{"formula": "interstitial O in the subsurface of Al/Rh-terminated RhAl(110)", "case": "the most weakly bound atom of an adsorbed layer of 10.6 O atoms/nm² (8 per cell), with the others left on the surface, most stable site 2.15 to 4.3 Å deep", "xc": "BEEF-vdW on rescaled rev-vdW-DF2 geometries", "remark": "the same calculation in rev-vdW-DF2 missed its lab check on pure metals; the layer reconstructs the surface, and other reconstructions may be lower; a whole plane shifted sideways, so it may depend on the slab's size", "energy relative to adsorbed O [eV]": 4.01}
{"formula": "clean (111) surface of bixbyite Y₂O₃", "case": "ligand transfer O* + SOCl2 → O-SOCl* + Cl*, which hands Cl to a top Y atom (originally bonded to 5 O), 1.94 nm² cell", "xc": "RPBE//r2SCAN+rVV10", "remark": "not checked against measurements; a lower path may exist", "energy barrier from the adsorbed state [eV]": 0.56, "transition state energy with respect to the separated reactants [eV]": 0.20, "E_a,rev [eV]": 0.73}
{"formula": "4H-SiC", "sg": "P63mc", "case": "Ge on Si's site next to a vacancy of C, 4H polytype, charge +2, on the C site with 4 Si at 1.89 Å and the Si site with 4 C at 1.89 to 1.90 Å, atom: C with 3 Si at 1.87 to 1.91 Å and 1 Ge at 1.95 Å, 2.0 Å from the defect", "xc": "r2SCAN", "remark": "the vacancy's electrons may be shared out unevenly", "ground-state Bader charge of C [e]": -2.40, "change in C Bader charge relative to the perfect crystal [e]": 0.37}
{"formula": "amorphous In-Ga-Zn-O (In:Ga:Zn = 2:1:2)", "case": "O atom (bonded to 1 In, 1 Ga and 2 Zn; 2.52 Å from the defect) at an O vacancy holding one H (charge -1; as H on metal; the missing O was bonded to 2 In and 2 Zn; nearest metals Zn at 2.0 Å, In at 2.1 Å, In at 2.3 Å, Zn at 2.4 Å and Ga at 2.7 Å)", "xc": "r2SCAN", "remark": "such values missed their lab check; a learned potential made the glass; it may ionize in a larger cell; metals trap two of the electrons, and in HSE06 such forms are almost never as stable as charge +1", "electric quadrupole coupling constant C_Q of the O-17 nucleus [MHz]": 2.77, "EFG asymmetry parameter η": 0.57}
{"formula": "amorphous InGaZnO4", "case": "O atom (neighbours In at 2.07 Å (which has 5 O), In at 2.11 Å (5 O), In at 2.18 Å (6 O)), defect-free, quenched sample 2, 1 eV broadening, energy scale calibrated to ZnO's measured peak", "xc": "r2SCAN with half a core hole", "remark": "not checked against measurements; a learned potential made the glass", "O K-edge absorption cross section at the 1st of 4 peaks [Mb]": 1.21, "peak absorption cross section at the oxygen K edge (2nd peak out of 4) [Mb]": 0.72, "oxygen K-edge X-ray absorption cross section at peak 3 of 4 [Mb]": 0.78, "O K-edge absorption cross section at the 4th of 4 peaks [Mb]": 0.61}
{"formula": "gaseous Zn(iPr)⁻", "case": "singlet, anion of: isopropylzinc", "xc": "ωB97X-D3(BJ)", "zero-point vibrational energy [eV]": 2.453}
{"formula": "bare α-Al₂O₃ (0001) substrate", "case": "Mg atom (bonded to 3 C, and to 3 O of the surface) of intact adsorbed MgCp2, coverage 0.73 per nm²", "xc": "PBEsol ΔSCF on r2SCAN+rVV10 geometries", "remark": "not checked against measurements; partly dissociated, with a bond stretched by over 18%", "core-level Mg 2p3/2 binding-energy shift (relative to Mg bonded to 10 C in gaseous MgCp2) [eV]": -1.26}
{"formula": "monoclinic hafnium(IV) oxide", "sg": "P2₁/c", "case": "C(O)-Si(Hf) complex, charge +1, spin 1/2, on the O site with 4 Hf at a mean 2.20 Å, about C1 symmetry, nucleus: Si with 3 O at 1.64 to 1.67 Å and 1 C at 1.85 Å, part of the defect, 1.85 Å from the atom with the most spin", "xc": "PBEsol on HSE06 geometries", "remark": "this charge is never the stable one", "site spin magnetisation (Voronoi-cell integration) [electrons]": 0.027}
{"formula": "gas-phase reaction BH2I → BI + H2", "xc": "r2SCAN+rVV10//PBE0-D3(BJ)", "remark": "not checked against measurements", "enthalpy change for the reaction at 298 K [kJ mol⁻¹]": 297.4}
{"formula": "diamond cubic Si", "sg": "Fd-3m", "case": "B on Si's site next to In on Si's site, net spin 1 μB at charge -1 and 0 μB at charge -2", "xc": "HSE06", "remark": "the pair isn't bound at some charges; such values missed their lab check", "free-to-bound emission linewidth at 0 K (electron capture in charge state -1) [eV]": 0.16, "spectral width of the emission at T = 0 K (h⁺ capture, initial q = -2) [eV]": 0.13}
{"formula": "zirconium disilicide (ZrSi₂)", "sg": "Cmcm", "case": "(110)-oriented surface, outer planes as cut: Si/Si/Si/Zr at depths of 0.0/0.4/1.1/1.6 Å, axes: 3.7 × 14.8 × 3.7 Å", "xc": "r2SCAN+rVV10//rev-vdW-DF2", "remark": "not checked against measurements", "work function Φ [eV]": 5.0, "experiment": "ZrSi2 (Cmcm): work function = 3.95 eV"}
{"formula": "amorphous In-Ga-Zn oxide (In:Ga:Zn = 2:2:1)", "case": "O atom (bonded to 2 Ga and 1 Zn at 1.86 to 1.99 Å), defect-free, quenched sample 4", "xc": "r2SCAN with semicore states", "remark": "such values missed their lab check; a learned potential made the glass", "electric quadrupole coupling constant C_Q of the O-17 nucleus [MHz]": 5.50}
{"formula": "gas-phase reaction ReCp(CO)2(thf) → ReCp(CO)2 + THF", "case": "thf: tetrahydrofuran", "xc": "a collision-limit estimate on ωB97M-V//PBE0-D3(BJ)", "remark": "not checked against measurements", "log10 of the upper limit to the high-pressure-limit rate constant (s⁻¹) at 200 °C": 4.8, "log10 of the upper limit to the high-pressure-limit rate constant (s⁻¹) at 300 °C": 7.2, "log10 of the upper limit to the high-pressure-limit rate constant (s⁻¹) at 400 °C": 9.0}
{"formula": "cerium-doped ZrO₂, monoclinic P21/c polymorph, 6.25% cation-site doping", "case": "stress-free, one quasi-random Zr30Ce2O64 cell", "xc": "r2SCAN+rVV10", "mean net Bader charge of Ce [e]": 2.41, "mean net Bader charge of Zr [e]": 2.68, "mean net Bader charge of O [e]": -1.33}
{"formula": "decomposition of adsorbed Ti(NH)I₄ to adsorbed TiI₄ and adsorbed NH on N/Ti-terminated TiN(100)", "xc": "harmonic transition-state theory on rev-vdW-DF2", "remark": "this method missed its lab check on barriers; an adsorbed state has a lower form, perhaps behind a barrier; the saddle has no imaginary mode on a rigid slab; a lower minimum than the products' lies just after the saddle", "common logarithm of the rate constant of the back reaction in s⁻¹ per site, at 300 °C and unit coverages": 12.6}
{"formula": "substitutional fluorine impurity (F_O) in amorphous In-Ga-Zn-O of composition In:Ga:Zn = 2:3:1", "case": "Fermi level at the conduction band minimum, against ½F2 and ½O2", "xc": "HSE06", "remark": "a learned potential made the glass; not checked against measurements; some of its traps are shallow in r2SCAN, and may ionise in a larger cell", "std. dev. of formation energy over sites, q = -1 [eV]": 0.70}
{"formula": "rock-salt TiN(001) / L12 Al3Sc(111) junction", "case": "listed from the bottom up, matched at 10:3 surface cells, strained by up to 1.8%, close-packed rows parallel", "xc": "r2SCAN + Landauer transport", "remark": "this method missed its lab check on sharp joins of pure metals; an idealized interface", "areal resistance [fΩ m²]": 2.80, "mean electron reflection probability 1 − ⟨T⟩, incident from the bottom TiN lead [%]": 78.7, "average reflection probability of electrons arriving from the overlying Al₃Sc [%]": 55.5, "Landauer conductance per unit area [×10¹⁵ S/m²]": 0.2399}
{"formula": "a-SiO₂ (4.1 OH/nm²)", "case": "reaction O-H* + Ru(tmm)(CO)3 → O-Ru(CO)3(tmm·H)* (Ru(tmm)(CO)3 = tricarbonyl(trimethylenemethane)ruthenium) at a full inhibitor layer of butyl(dimethylamino)dimethylsilane (bound by SiMe2(nBu)(NMe2) + H* → SiC6H15* + C2H7N; 2.1 per nm²), less one molecule per cell,, 1.45 nm² cell, gas at 10 Pa", "xc": "transition-state theory on optB88-vdW//r2SCAN+rVV10", "remark": "not checked against measurements; from a constrained structure, not a true saddle; one patch of a glass that a learned potential made; the product can fall back, so it assumes a further step that takes 1 s; the slab has a lower form; with estimated vibrations", "log10 of the site-normalized net reaction rate in s⁻¹ at 150 °C, with competing channels neglected": -5.9, "log10 of the site-normalized net reaction rate in s⁻¹ at 250 °C, with competing channels neglected": -7.0, "log10 of the site-normalized net reaction rate in s⁻¹ at 350 °C, with competing channels neglected": -8.2}
{"formula": "gas-phase reaction Y(OMe)3 → YH(OMe)2 + HCHO", "xc": "ωB97M(2)//PBE0-D3(BJ)", "remark": "not checked against measurements; the saddle lies below the separated products", "one-step enthalpic barrier at 298 K [kJ mol⁻¹]": 180.0}
{"formula": "rutile tin(IV) oxide", "case": "Au(Sn)", "xc": "r2SCAN", "Q_Bader(Au), q = +1 [e]": 1.80}
{"formula": "diamond-cubic germanium", "case": "Agᵢ, in the lowest form on its migration path", "xc": "HSE06", "remark": "the same calculation in r2SCAN missed its lab check", "one third of the trace of the isotropic elastic dipole tensor, Tr(P)/3, in the +1 charge state with the Fermi energy at the valence-band edge (positive if the defect expands the lattice) [eV]": 8.4}
{"formula": "H-precovered AlN(0001)", "case": "reaction Al(CH3)3(g) + H* → Al(CH3)2* + CH4(g) (exchange with a surface group; the molecule's C atom bonds to the surface group's H atom, and the rest of the molecule stays on the surface) at a surface Al atom, H on three top atoms in four, 1.00 nm² cell", "xc": "transition-state theory on rev-vdW-DF2//r2SCAN+rVV10", "remark": "not checked against measurements; other bonds change too", "log10 of the rate in s⁻¹ per unoccupied site for gas-phase reactant at 1 Torr crossing the barrier at 1100 °C": -1.5, "log10 of the rate in s⁻¹ per unoccupied site for gas-phase reactant at 1 Torr crossing the barrier at 1350 °C": -1.3, "log10 of the rate in s⁻¹ per unoccupied site for gas-phase reactant at 1 Torr crossing the barrier at 1600 °C": -1.2}
{"formula": "the gas-phase ion-pair formation e⁻ + SiF2 → SiF⁺ + F⁻ + e⁻", "xc": "PBE0-D3(BJ)//ωB97X-D3(BJ)", "remark": "not checked against measurements", "thermodynamic energy threshold E_thr at 0 K [eV]": 10.70}
{"formula": "tBuNH2 adsorbed on a free monolayer of MoS2", "case": "coverage 0.72 per nm², intact", "xc": "HSE06-D3//r2SCAN+rVV10", "remark": "not checked against measurements", "E_slab+ads − E_slab − E_ads,free [eV]": -0.48}